rSCAN run on L12 Pt3Pd (remark: doubtful: it includes the strain energy of another functional's geometry) finished: energy of mixing from Pd and Pt in the Fm-3m structure = -32.03 meV/atom